Calculations on the 11 non-hydroxyl O atoms (those within 4 Å of the defect) at interstitial H (charge -1; as a hydroxyl; nearest metals Zn at 2.4 Å, Zn at 2.5 Å, Zn at 2.8 Å, In at 2.9 Å and Ga at 2.9 Å) in a-In–Ga–Zn–O with cation ratio In:Ga:Zn = 1:3:2 with r2SCAN meta-GGA (remark: not checked against measurements; a learned potential made the glass; metals trap two of the electrons, and in HSE06 such forms are almost never as stable as charge +1; without the cell's charged background, about 0.2 eV higher per unit of positive charge) yield an average initial-state O 1s core-level binding energy shift relative to the same atoms in the defect-free structure of -0.15 eV. Calculations on the 12 O atoms (those within 4 Å of the defect) at an O vacancy holding one H (charge +1; as H on metal; the missing O was bonded to 1 Ga and 2 Zn; nearest metals Ga at 1.7 Å, Zn at 1.9 Å, Zn at 2.9 Å, Ga at 3.4 Å and Zn at 3.4 Å) in a-In–Ga–Zn–O with cation ratio In:Ga:Zn = 1:1:4 with r2SCAN meta-GGA (remark: not checked against measurements; a learned potential made the glass; without the cell's charged background, about 0.2 eV higher per unit of positive charge) yield an average initial-state O 1s core-level binding energy shift relative to the same atoms in the defect-free structure of 0.10 eV. Calculations on the 12 non-hydroxyl O atoms (those within 4 Å of the defect) at interstitial H (charge +1; as a hydroxyl; nearest metals Zn at 2.5 Å, In at 2.6 Å, Zn at 2.6 Å, Ga at 2.7 Å and Zn at 2.9 Å) in amorphous InGaZnO4 of low density (5.53 g/cm³) with r2SCAN meta-GGA (remark: not checked against measurements; a learned potential made the glass; the structure isn't a minimum in HSE06; includes a lasting rearrangement of the glass; without the cell's charged background, about 0.2 eV higher per unit of positive charge) yield an average initial-state O 1s core-level binding energy shift relative to the same atoms in the defect-free structure of 0.14 eV. With r2SCAN meta-GGA, we obtain for the 16 O atoms (those within 4 Å of the defect) at an O vacancy holding two H (charge 0; as two H on metals; the missing O was bonded to 4 In; nearest metals In at 2.0 Å, In at 2.1 Å, In at 2.9 Å, In at 3.2 Å and In at 3.6 Å) in amorphous In2O3 (remark: not checked against measurements; a learned potential made the glass; the structure isn't a minimum in HSE06) an average initial-state O 1s core-level binding energy shift relative to the same atoms in the defect-free structure of -0.05 eV. Calculations on the 10 O atoms (those within 4 Å of the defect) at an O vacancy holding one H (charge +1; as H on metal; the missing O was bonded to 3 In; nearest metals In at 1.8 Å, In at 2.2 Å, In at 2.3 Å, In at 3.2 Å and In at 3.6 Å) in a-In–Ga–Zn–O with cation ratio In:Ga:Zn = 10:1:1 with r2SCAN meta-GGA (remark: not checked against measurements; a learned potential made the glass; without the cell's charged background, about 0.2 eV higher per unit of positive charge) yield an average initial-state O 1s core-level binding energy shift relative to the same atoms in the defect-free structure of 0.19 eV. With r2SCAN meta-GGA, we obtain for the 13 O atoms (those within 4 Å of the defect) at an O vacancy (charge 0; the missing O was bonded to 1 In, 1 Ga and 2 Zn; nearest metals Ga at 1.7 Å, In at 1.8 Å, Zn at 1.9 Å, Zn at 2.8 Å and Zn at 2.9 Å) in a-In–Ga–Zn–O with cation ratio In:Ga:Zn = 5:1:6 (remark: not checked against measurements; a learned potential made the glass) an average initial-state O 1s core-level binding energy shift relative to the same atoms in the defect-free structure of 0.03 eV. With PBEsol on HSE06 geometries, we obtain for the model's 6 O atoms bonded to two Zn and one Ga in the amorphous InGa3Zn2O8 in a stack of amorphous Al<sub>2</sub>O<sub>3</sub> film on amorphous InGa<sub>3</sub>Zn<sub>2</sub>O<sub>8</sub> (remark: atoms' shifts narrowly missed their lab check; one small model of the interface) an average O 1s binding-energy shift in the initial-state approximation, referenced to the mean of the oxygen atoms inside the amorphous InGa<sub>3</sub>Zn<sub>2</sub>O<sub>8</sub> of -0.15 eV, a min ΔE<sub>B</sub>(O 1s, initial state) relative to the amorphous InGa<sub>3</sub>Zn<sub>2</sub>O<sub>8</sub> interior mean of -0.56 eV and a highest O 1s core-level BE shift excluding final-state effects, referenced to the mean line inside the amorphous InGa<sub>3</sub>Zn<sub>2</sub>O<sub>8</sub> of 0.48 eV. Calculations on the model's 3 O atoms bonded to one Hf and one Si in the amorphous SiO2 on the channel's upper face in a stack of Hf<sub>0.5</sub>Zr<sub>0.5</sub>O<sub>2</sub> on Si(001) with an interfacial SiO<sub>2</sub> layer with PBEsol on HSE06 geometries (remark: atoms' shifts narrowly missed their lab check; one small model of the interface) yield an average initial-state O 1s XPS shift from the mean binding energy inside the amorphous SiO<sub>2</sub> on the top side of the channel of -0.44 eV, a lowest initial-state O 1s XPS shift from the average binding energy inside the amorphous SiO<sub>2</sub> on the top side of the channel of -0.72 eV and an upper end of the range of initial-state oxygen 1s XPS shifts from the mean peak position inside the amorphous SiO<sub>2</sub> covering the channel's top face of -0.18 eV. Calculations on the 9 non-hydroxyl O atoms (those within 4 Å of the defect) at interstitial H (charge +1; as a hydroxyl; nearest metals Ga at 2.4 Å, Ga at 2.4 Å, Zn at 2.4 Å, Ga at 2.7 Å and Zn at 2.9 Å) in a-In–Ga–Zn–O with cation ratio In:Ga:Zn = 1:2:1 with r2SCAN meta-GGA (remark: not checked against measurements; a learned potential made the glass; without the cell's charged background, about 0.2 eV higher per unit of positive charge) yield an average initial-state O 1s core-level binding energy shift relative to the same atoms in the defect-free structure of 0.15 eV. With r2SCAN meta-GGA, we obtain for the 12 O atoms (those within 4 Å of the defect) at an O vacancy (charge 0; the missing O was bonded to 1 In, 1 Ga and 1 Zn; nearest metals Ga at 1.6 Å, Zn at 1.6 Å, In at 2.0 Å, In at 3.5 Å and Ga at 3.6 Å) in a-In–Ga–Zn–O with cation ratio In:Ga:Zn = 2:1:2 (remark: not checked against measurements; a learned potential made the glass) an average initial-state O 1s core-level binding energy shift relative to the same atoms in the defect-free structure of 0.04 eV. Calculations on the model's 11 O atoms bonded to two Hf and one In in the amorphous HfO2 in a stack of HfO<sub>2</sub> on InAs(001) with In termination with PBEsol on HSE06 geometries (remark: atoms' shifts narrowly missed their lab check; one small model of the interface) yield an average O 1s binding-energy shift in the initial-state approximation, referenced to the mean of the oxygen atoms inside the amorphous HfO<sub>2</sub> of -0.02 eV, a min ΔE<sub>B</sub>(O 1s, initial state) relative to the amorphous HfO<sub>2</sub> interior mean of -0.40 eV and a highest O 1s core-level BE shift excluding final-state effects, referenced to the mean line inside the amorphous HfO<sub>2</sub> of 0.26 eV. Calculations on the 13 O atoms (those within 4 Å of the defect) at an O vacancy (charge +2; the missing O was bonded to 2 Ga; nearest metals Ga at 2.4 Å, Ga at 2.7 Å, Ga at 3.0 Å, Ga at 3.3 Å and Ga at 3.5 Å) in Ga<sub>2</sub>O<sub>3</sub> in the amorphous phase with r2SCAN meta-GGA (remark: not checked against measurements; a learned potential made the glass; without the cell's charged background, about 0.2 eV higher per unit of positive charge) yield an average initial-state O 1s core-level binding energy shift relative to the same atoms in the defect-free structure of 0.27 eV. Calculations on the 13 O atoms (those within 4 Å of the defect) at an O vacancy (charge 0; the missing O was bonded to 1 In and 2 Zn; nearest metals Zn at 1.6 Å, Zn at 1.7 Å, In at 1.9 Å, Zn at 3.0 Å and Zn at 3.0 Å) in a-In–Ga–Zn–O with cation ratio In:Ga:Zn = 1:3:6 with r2SCAN meta-GGA (remark: not checked against measurements; a learned potential made the glass) yield an average initial-state O 1s core-level binding energy shift relative to the same atoms in the defect-free structure of 0.03 eV. With PBEsol on HSE06 geometries, we obtain for the model's 4 O atoms bonded to one Si and one Y in the amorphous SiO2 in a stack of amorphous Y<sub>2</sub>O<sub>3</sub> film on amorphous SiO<sub>2</sub> (remark: atoms' shifts narrowly missed their lab check; one small model of the interface; includes this model's interface dipole) an average O 1s binding-energy shift in the initial-state approximation, referenced to the mean of the oxygen atoms inside the amorphous Y<sub>2</sub>O<sub>3</sub> of -0.14 eV, a min ΔE<sub>B</sub>(O 1s, initial state) relative to the amorphous Y<sub>2</sub>O<sub>3</sub> interior mean of -0.28 eV and a highest O 1s core-level BE shift excluding final-state effects, referenced to the mean line inside the amorphous Y<sub>2</sub>O<sub>3</sub> of 0.06 eV. Calculations on the 18 O atoms (those within 4 Å of the defect) at an O vacancy holding one H (charge -1; as H on metal; the missing O was bonded to 1 In, 1 Ga and 1 Zn; nearest metals Zn at 1.8 Å, In at 1.8 Å, In at 2.8 Å, In at 2.9 Å and Ga at 3.1 Å) in amorphous In-Ga-Zn oxide (In:Ga:Zn = 4:2:3) with r2SCAN meta-GGA (remark: not checked against measurements; a learned potential made the glass; metals trap two of the electrons, and in HSE06 such forms are almost never as stable as charge +1; without the cell's charged background, about 0.2 eV higher per unit of positive charge) yield an average initial-state O 1s core-level binding energy shift relative to the same atoms in the defect-free structure of -0.15 eV. With r2SCAN meta-GGA, we obtain for the 9 non-hydroxyl O atoms (those within 4 Å of the defect) at interstitial H (charge -1; as a hydroxyl; nearest metals In at 2.5 Å, In at 2.6 Å, In at 2.8 Å, Zn at 2.8 Å and Ga at 3.0 Å) in amorphous In-Ga-Zn oxide (In:Ga:Zn = 1:1:2) (remark: not checked against measurements; a learned potential made the glass; metals trap two of the electrons, and in HSE06 such forms are almost never as stable as charge +1; includes a lasting rearrangement of the glass; without the cell's charged background, about 0.2 eV higher per unit of positive charge) an average initial-state O 1s core-level binding energy shift relative to the same atoms in the defect-free structure of 0.13 eV. Calculations on the model's 14 O atoms bonded to two Zr and one Al in the amorphous ZrO2 in a stack of amorphous ZrO<sub>2</sub> film on amorphous Al<sub>2</sub>O<sub>3</sub> with PBEsol on HSE06 geometries (remark: atoms' shifts narrowly missed their lab check; one small model of the interface) yield an average O 1s binding-energy shift in the initial-state approximation, referenced to the mean of the oxygen atoms inside the amorphous ZrO<sub>2</sub> of -0.15 eV, a min ΔE<sub>B</sub>(O 1s, initial state) relative to the amorphous ZrO<sub>2</sub> interior mean of -0.50 eV and a highest O 1s core-level BE shift excluding final-state effects, referenced to the mean line inside the amorphous ZrO<sub>2</sub> of 0.01 eV. With r2SCAN meta-GGA, we obtain for the 12 O atoms (those within 4 Å of the defect) at an O vacancy (charge 0; the missing O was bonded to 3 In; nearest metals In at 1.3 Å, In at 1.9 Å, In at 2.6 Å, In at 3.6 Å and Zn at 3.8 Å) in amorphous In-Ga-Zn oxide (In:Ga:Zn = 3:1:2) (remark: not checked against measurements; a learned potential made the glass) an average initial-state O 1s core-level binding energy shift relative to the same atoms in the defect-free structure of 0.06 eV. Calculations on the model's 11 O atoms bonded to four Hf in the amorphous HfO2 in a stack of amorphous HfO<sub>2</sub> film on amorphous InGa<sub>3</sub>Zn<sub>2</sub>O<sub>8</sub> with PBEsol on HSE06 geometries (remark: atoms' shifts narrowly missed their lab check; one small model of the interface; includes this model's interface dipole) yield an average O 1s binding-energy shift in the initial-state approximation, referenced to the mean of the oxygen atoms inside the amorphous InGa<sub>3</sub>Zn<sub>2</sub>O<sub>8</sub> of -0.57 eV, a min ΔE<sub>B</sub>(O 1s, initial state) relative to the amorphous InGa<sub>3</sub>Zn<sub>2</sub>O<sub>8</sub> interior mean of -0.97 eV and a highest O 1s core-level BE shift excluding final-state effects, referenced to the mean line inside the amorphous InGa<sub>3</sub>Zn<sub>2</sub>O<sub>8</sub> of -0.10 eV. With PBEsol on r²SCAN geometries, we obtain for the model's 6 O atoms bonded to two Hf and two W in the amorphous HfO2 in a stack of metal-insulator-metal stack (amorphous HfO<sub>2</sub>, W(110) electrodes, O excess of 6.2 atoms/nm²) (remark: atoms' shifts narrowly missed their lab check; one small model of the interface; the stack has a lower, rebuilt form; the shift's zero is unsure by a few tenths of an eV) an avg. initial-state O 1s BE shift vs. the mean BE in a-HfO<sub>2</sub>, 3–5.5 Å from the metal of 0.47 eV, a minimum initial-state ΔE<sub>B</sub>(O 1s) relative to the mean E<sub>B</sub> at 3–5.5 Å from the metal in amorphous HfO<sub>2</sub> of 0.31 eV and an upper end of the range of initial-state O 1s XPS shifts relative to the mean line 3 to 5.5 Å away from the metal in amorphous HfO<sub>2</sub> of 0.59 eV. Calculations on the 10 O atoms (those within 4 Å of the defect) at an O vacancy (charge +2; the missing O was bonded to 3 In; nearest metals In at 2.2 Å, In at 2.2 Å, In at 2.7 Å, In at 3.4 Å and In at 3.6 Å) in amorphous In-Ga-Zn oxide (In:Ga:Zn = 3:1:1) with r2SCAN meta-GGA (remark: not checked against measurements; a learned potential made the glass; includes a lasting rearrangement of the glass; without the cell's charged background, about 0.2 eV higher per unit of positive charge) yield an average initial-state O 1s core-level binding energy shift relative to the same atoms in the defect-free structure of 0.21 eV. Calculations on the 11 non-hydroxyl O atoms (those within 4 Å of the defect) at interstitial H (charge +1; as a hydroxyl; nearest metals In at 2.7 Å, In at 2.7 Å, In at 2.8 Å, In at 3.0 Å and In at 3.1 Å) in a-In–Ga–Zn–O with cation ratio In:Ga:Zn = 4:1:1 with r2SCAN meta-GGA (remark: not checked against measurements; a learned potential made the glass; the structure isn't a minimum in HSE06; includes a lasting rearrangement of the glass; without the cell's charged background, about 0.2 eV higher per unit of positive charge) yield an average initial-state O 1s core-level binding energy shift relative to the same atoms in the defect-free structure of -0.01 eV. With r2SCAN meta-GGA, we obtain for the 13 non-hydroxyl O atoms (those within 4 Å of the defect) at interstitial H (charge +1; as a hydroxyl; nearest metals Zn at 2.5 Å, Zn at 2.5 Å, Zn at 2.7 Å, Zn at 2.9 Å and Zn at 3.2 Å) in amorphous gallium-zinc oxide (1:2 Ga:Zn) (remark: not checked against measurements; a learned potential made the glass; includes a lasting rearrangement of the glass; without the cell's charged background, about 0.2 eV higher per unit of positive charge) an average initial-state O 1s core-level binding energy shift relative to the same atoms in the defect-free structure of 0.00 eV. With r2SCAN meta-GGA, we obtain for the 11 O atoms (those within 4 Å of the defect) at an O vacancy (charge 0; the missing O was bonded to 3 Ga; nearest metals Ga at 1.5 Å, Ga at 1.6 Å, Ga at 2.2 Å, Ga at 3.5 Å and Ga at 3.9 Å) in amorphous indium-gallium oxide (1:5 In:Ga) (remark: not checked against measurements; a learned potential made the glass) an average initial-state O 1s core-level binding energy shift relative to the same atoms in the defect-free structure of 0.02 eV.